Calculated properties

hydroxylated α-Al2O3(0001), with 15.3 bridging OH per nm², C atom (in a molecule with no bond to the surface; bonded to 3 H and N; one of 4 alike) of intact adsorbed Mo(NtBu)2(NMe2)2, coverage 0.73 per nm² by r2SCAN on r2SCAN+rVV10 geometries -> Bader atomic charge q(C) in the electronic ground state 0.33 e, q_Bader(C) with the core hole (hole charge included) -0.77 e, screening electrons gained by the adsorbate with the core hole (Bader count, which overstates charge transfer) 0.06, difference between the highest and lowest initial-state C 1s shifts of like atoms 0.25 eV
non-crystalline GeO2, reaction Ge-O + HBr → Ge-Br + H-O of one molecule with one Ge-O bond, one representative site, d(Ge–O) = 1.75 Å, ∠Ge–O–Ge = 135°, attacked Ge bound to 4 O, leaving O to 2 Ge by r2SCAN+rVV10 (remark: barely checked against measurements; a learned potential made the glass; other bonds change too; probably about 0.2 eV too low, to judge by coupled cluster on molecules; the highest of 2 saddles; the attacked bond doesn't fully break) -> energy of the transition state with respect to the separated reactants (free molecule and glass) 0.54 eV, activation barrier ΔE‡ referenced to the molecule's most stable precursor state at the bond 1.01 eV
non-crystalline GeSe, reaction Ge-Ge + CH3OH → Ge-OCH3 + H-Ge of one molecule with one Ge-Ge bond, at one 2.55 Å bond picked for a low transition state, with the attacked Ge bonded to 1 Se and 3 Ge, and the leaving Ge to 3 Se and 1 Ge at angles of 110°, 110° and 127° to the bond, at the transition state by r2SCAN+rVV10 (remark: a learned potential made the glass; other bonds change too; the highest of 2 saddles; a higher saddle may lie on the way) -> Bader charge on the attacked Ge atom 0.69 e, net Bader charge on the departing Ge 0.79 e, Bader charge q of the O from the incoming molecule -1.15 e, net Bader charge on the transferring H 0.12 e
rearranged form of amorphous SiO2 with OH, after adsorbing 0.7 HCl per nm², reaction HCl(g) → HCl(surface, split or whole), 1.45 nm² cell by (RPA+rSE)@PBEsol//r2SCAN+rVV10 (remark: not checked against measurements; a rebuilt layer, which a real surface needn't reach; one patch of a glass that a learned potential made) -> average reaction energy from zero to this coverage -0.56 eV
amorphous gallium zinc oxide with an atomic Ga:Zn ratio of 1:5, O atom (bonded to 1 Ga and 2 Zn at 1.82 to 1.90 Å), sample 6, generated by quenching, no defect introduced by HSE06 on r2SCAN geometries (remark: such values missed their lab check; a learned potential made the glass) -> ¹⁷O C_Q 4.31 MHz
H-terminated InN(0001) apart from the reaction site, reaction GaCH3(g) + NH2* → NH(GaH(CH3))* (insertion in a surface bond) at a surface In atom, θ_H = 0.75 ML, neighbouring In site occupied by H, cell area 1.30 nm² by r2SCAN+rVV10 (remark: not checked against measurements; its electronic state is in doubt; the path was followed in a higher electronic state; the surface has already gained unpaired spins; the surface rearranged as it relaxed) -> activation energy from the adsorbed state 1.58 eV
polar o-Hf0.75Zr0.25O2 with 3.12% of the cations replaced by Ba and 1.56% of the O sites left vacant as compensation, fully relaxed, one Hf23Zr8BaO63 SQS, uniform shift-across (SA) switching path through Pbcm, O passing through the cation planes by r2SCAN meta-GGA (remark: not checked against measurements) -> switching barrier E_b 159.9 meV per formula unit, total energy change on polarization reversal with the dopant configuration frozen -1.2 meV per formula unit, half the switched polarization along c 65.7 μC/cm²
clean m-HfO2(-111), Cl atom (bonded to 2 Hf of the surface) of reacted WCl6 (split into Cl5W (on Hf and O) and Cl (on Hf)), adsorbed at a surface density of 0.76 × 10¹⁴ per cm² by r2SCAN ΔSCF on r2SCAN+rVV10 geometries (remark: not checked against measurements; other products may be lower) -> Cl 2p3/2 binding energy shift relative to Cl bonded to W in gas-phase WCl6 -1.93 eV, Cl 2p3/2 binding-energy shift excluding final-state relaxation, relative to Cl bound to W in gaseous WCl6 -1.28 eV, final-state component ΔE_final of the Cl 2p3/2 shift from Cl bonded to W in WCl6 gas -0.65 eV
non-crystalline GeSe2, reaction Ge-Se + H2 → Ge-H + H-Se of one molecule with one Ge-Se bond, one representative site, d(Ge–Se) = 2.37 Å, ∠Ge–Se–Ge = 98°, attacked Ge bound to 4 Se, leaving Se to 2 Ge by r2SCAN+rVV10 (remark: a learned potential made the glass) -> ZPVE contribution to the reactant-complex energy (w.r.t. the infinitely separated molecule and glass) 0.04 eV, zero-point energy correction to the reaction energy (relative to the free gas and the empty glass) 0.13 eV
N(CH3)3 on RuAl(110) with mixed Al/Ru termination, 1.01 nm² surface supercell by optB88-vdW//rev-vdW-DF2 (remark: not checked against measurements; at best metastable in rev-vdW-DF2) -> average binding energy per adsorbate at 3.0 per nm², with negative meaning bound -0.84 eV, average binding energy per adsorbate at 3.9 per nm², with negative meaning bound -0.57 eV
pristine anatase TiO2(101), C atom (bonded to H, 2 C and Mg; one of 2 alike) of intact adsorbed MgCp2, adsorbed at a surface density of 0.86 × 10¹⁴ per cm² by HSE06 ΔSCF on r2SCAN+rVV10 geometries (remark: its lab check passed, but had no case like this; partly dissociated, with a bond stretched by over 18%) -> C 1s binding energy (referenced to the vacuum level of the adsorbate-free surface, calibrated to one measured line) 288.86 eV
MoO2Br2 on O-precovered Mo(321) (10.8 O/nm²), 1.11 nm² surface supercell by optB88-vdW//rev-vdW-DF2 (remark: the same calculation in rev-vdW-DF2 missed its lab check on clean surfaces; the layer rearranges into a higher form than its reference, and a lower one may exist) -> surface binding energy of the adsorbate, E_b (negative if bound) -3.38 eV
(11-20) facet of α-AlF3, reaction Al(NMe2)2* + F* + HNMe2(g) → Al(NMe2)3* + HF(g) at a top Al atom (originally bonded to 5 F), surface unit cell of 1.39 nm² by r2SCAN+rVV10 (remark: not checked against measurements; a state may be metastable) -> reaction energy of ligand uptake 2.29 eV
the reaction RhCp(CO)2* → Rh(CO)2* + (Cp)* on Rh(100) by optB88-vdW//rev-vdW-DF2 (remark: this method puts whole depositions too far uphill; an adsorbate's ring lies on the surface, and has nearly left its metal) -> ΔE of reaction with adsorbates at infinite separation -0.89 eV
amorphous In-Zn oxide (In:Zn = 1:1), Zn atom (bonded to 5 O; 3.51 Å from the defect) at interstitial H (charge -1; as a hydroxyl; nearest metals Zn at 2.5 Å, Zn at 2.7 Å, In at 2.8 Å, In at 2.8 Å and In at 3.0 Å) by HSE06 on r2SCAN geometries (remark: such values missed their lab check; a learned potential made the glass; it may ionize in a larger cell; metals trap two of the electrons, and in HSE06 such forms are almost never as stable as charge +1) -> QCC C_Q for Zn-67 21.9 MHz
IrO2 (No. 136), manganese impurity atoms dissolved, rich limits from the elemental reference phases or the onset of spontaneous vacancy formation, neglecting secondary compound phases by PBEsol on r2SCAN geometries (remark: the same calculation in r2SCAN missed its lab check; this route is in doubt) -> equilibrium activation energy Q for diffusion via Ir vacancies in the Ir-rich limit, measured from its lowest-energy site 7.21 eV, equilibrium activation energy for diffusion by the Ir vacancy mechanism, relative to its most stable site (O-rich limit) 4.55 eV
the reaction CHCCHC* → 2 CHC* on Ni/Si-terminated NiSi(010) (axes b < a < c) by rev-vdW-DF2 (remark: this method missed its lab check; the surface itself rearranges) -> transition-state energy relative to the adsorbed reactant 1.34 eV
zinc-blende AlAs (F-43m), Sc on Al's site, charge 0, atom: Al with 4 As at 2.45 to 2.46 Å, 4.1 Å from the defect by r2SCAN ΔSCF (remark: such values missed their lab check, which had only other elements; one k-point can split like atoms by about 0.3 eV) -> Al 2p XPS chemical shift relative to the defect-free host 0.01 eV, initial-state Al 2p binding-energy shift with respect to the pristine crystal 0.02 eV, final-state contribution to the Al 2p core-level shift relative to the perfect crystal -0.01 eV
SiHCl2 adsorbed on the Si-terminated TaSi2(10-12) surface pre-covered by 6.5 I nm⁻², 1.53 nm² surface supercell by r2SCAN+rVV10//rev-vdW-DF2 (remark: the same calculation in rev-vdW-DF2 missed its lab check on clean surfaces; the surface itself rearranges; the layer rearranges into a higher form than its reference, and a lower one may exist; an adsorbed state may be short-lived; the search may have missed a lower arrangement of the layer) -> formation energy referenced to gas-phase HCl, SiH4 and H2 -1.31 eV, change in adsorption energy relative to the clean surface (positive = weaker binding) 1.26 eV
reaction Ni(tmeda)Cl* + Al(CH3)3Cl* → Ni(tmeda)(CH3)Cl* + Al(CH3)2Cl* on Al-terminated NiAl(100), tmeda: tetramethylethylenediamine by RPBE//rev-vdW-DF2 (remark: this method puts whole depositions too far uphill; a bond is so stretched that an adsorbate may be little more than its pieces) -> ΔE of reaction with adsorbates at infinite separation 0.04 eV
[1-100]-tilt (11-26) symmetric grain boundary in hexagonal close-packed hafnium by DFT (PBEsol) (remark: the same calculation in r2SCAN missed its lab check; a lower structure may exist) -> specific grain boundary energy 0.810 J m-2
wet-etch step in which HF in water breaks the Al-O bond of the Al2O3 cluster model AlF2(H2O)-OAl(OH)2(H2O), 3 additional explicit waters, etchant concentration 1 mol/L, via initial coordination of the entering group to the metal by ωB97M-V/SMD//B3LYP-D4 (remark: this method missed its lab check; includes the metal's uptake of water; the metal may hold too few waters; forms with a further bridge, which can be much lower, were left out) -> complexation free energy at 25 °C (reactant complex minus separated reactants) -37.7 kJ/mol, free energy of the Al–F bond-forming transition state TS1 relative to the isolated reactants at 25 °C -10.0 kJ/mol, Gibbs free energy of the intermediate (bond intact, new non-water ligand on the metal) relative to the separated reactants at 25 °C -60.5 kJ/mol, free energy of the second transition state (Al–O bond breaking) relative to the isolated reactants at 25 °C -22.1 kJ/mol, Gibbs free energy of the product complex relative to the separated reactants at 25 °C -45.2 kJ/mol
TiSi (No. 62), cleavage along the (100) plane, FeB type structure in the b < c < a setting, separation across a 0.96 Å gap, Ti/Ti terminations by r2SCAN meta-GGA -> broken-bond density 33.1 per nm², constrained (uniaxial-strain) modulus M normal to the plane 234 GPa
Cu (Fm-3m), cleavage through a sheet of Ca on Cu sites in the (100) plane, 3.92 Ca per nm² or 1 per 4 primitive cells of the plane, neutral cell, cut between atomic planes 1.79 Å apart by r2SCAN meta-GGA -> traction at a rigid opening displacement of 0.25 Å 13.3 GPa, traction at a rigid opening displacement of 0.45 Å 17.3 GPa, traction at a rigid opening displacement of 0.61 Å 18.0 GPa, traction at a rigid opening displacement of 0.65 Å 18.1 GPa, traction at a rigid opening displacement of 0.9 Å 16.5 GPa, traction at a rigid opening displacement of 1.4 Å 10.7 GPa
β-Ga2O3 (No. 12), complex formed by a Ga monovacancy and In substituting for Ga, charge -1, spin 1, on the Ga site with 4 O at a mean 1.84 Å and the Ga site with 6 O at a mean 2.00 Å, about Cs symmetry, nucleus: Ga with 6 O at 1.97 to 2.00 Å, part of the defect, 3.78 Å from the atom with the most spin by HSE06 hybrid DFT (remark: the isotropic part lacks core polarization) -> ⁶⁹Ga A-tensor eigenvalue of least magnitude -1.01 MHz, ⁶⁹Ga principal hyperfine coupling constant (second largest in magnitude) -2.10 MHz, ⁶⁹Ga principal hyperfine coupling constant (largest in magnitude) -2.15 MHz
amorphous InGaZnO4 with a surface OH density of 6.9 nm⁻², band of the bend of OH bonded to Hf and In (the lower in wavenumber of 2 such; one mode per cell) at the reacting site before the step O-HfCl3* + H2O → O-HfCl2(OH)* + HCl (earlier: HfCl4 binds at O-H and loses Cl as HCl), 1.2 nm² supercell by rev-vdW-DF2 (remark: such values missed their lab check in r2SCAN+rVV10; one small patch, and a learned potential made the glass; other bonds also changed, which the equation doesn't show) -> harm. freq. 979 cm^-1
amorphous indium gallium oxide with an atomic In:Ga ratio of 1:2, In atom (bonded to 6 O; 3.79 Å from the defect) at interstitial H (charge -1; as H on metal; nearest metals In at 1.9 Å, In at 2.0 Å, Ga at 3.2 Å, Ga at 3.2 Å and In at 3.5 Å) by HSE06 on r2SCAN geometries (remark: such values missed their lab check, which had only other elements; a learned potential made the glass; usually not the lowest form at this charge; includes a lasting rearrangement of the glass) -> ¹¹⁵In quadrupolar coupling constant C_Q -256 MHz
gas-phase abstraction Cu(P(CH3)3)(acac) + H → Cu(P(CH2)(CH3)2)(acac) + H2, acac: acetylacetonate by PBE0-D3(BJ)//ωB97X-D3(BJ) (remark: the same calculation in ωB97M-V missed its lab check on activation energies) -> enthalpy of activation at 298 K (doublet pathway, from separated reactants) 19.6 kJ/mol
baddeleyite (ZrO2), complex formed by Si substituting for Zr and C substituting for O, charge -1, spin 1/2, on the O site with 4 Zr at a mean 2.21 Å, about C1 symmetry, nucleus: Zr with 6 O at 2.07 to 2.31 Å and 1 C at 2.57 Å, 2.57 Å from the atom with the most spin by PBEsol on HSE06 geometries (remark: this charge is never the stable one) -> ⁹¹Zr quadrupole coupling constant C_Q -29.2 MHz, atomic spin population (Voronoi partitioning) 0.017 electrons
adsorbate-free W (110) facet, surface W atom (bonded to 10 W, and to C and Ru of the adsorbate; 0.1 Å above the adsorbate-free surface's top heavy atom) beside intact adsorbed RuCp2, adsorbed at a surface density of 0.88 × 10¹⁴ per cm² by r2SCAN+rVV10 (remark: partly dissociated, with a bond stretched by over 18%) -> shortest W-W bond distance 2.74 Å, longest W-W bond distance 3.20 Å, W–C bond length to the adsorbate 2.78 Å, W–Ru bond length to the adsorbate 2.89 Å
orthorhombic (Pca2_1) ZrO2(001) ferroelectric capacitor with Ti-terminated TiN(111) electrodes at zero bias, 8 cation planes thick, rock-salt TiN strained to fit the film, abrupt single-domain model, polarization counted from cubic fluorite, with 1/2 O added for each outermost cation at its top interface, polarized away from the top interface, planes counted from the interface that the polarization points away from by r2SCAN+rVV10 (remark: not checked against measurements) -> mean net Bader charge on the cations of cation layer 7 2.63 e, mean net Bader charge on the cations of cation layer 8 1.90 e
gaseous Zn(O2CH), name: (formato)zinc by G0W0@ωB97X-D3(BJ)//ωB97X-D3(BJ) (remark: not checked against measurements) -> binding energy of the occupied level numbered 7 from the HOMO, degenerate sets counted once 15.2 eV, binding energy of the occupied level numbered 8 from the HOMO, degenerate sets counted once 15.8 eV, binding energy of the occupied level numbered 9 from the HOMO, degenerate sets counted once 16.7 eV, binding energy of the occupied level numbered 10 from the HOMO, degenerate sets counted once 17.8 eV, binding energy of the occupied level numbered 11 from the HOMO, degenerate sets counted once 17.8 eV, binding energy of the occupied level numbered 12 from the HOMO, degenerate sets counted once 17.9 eV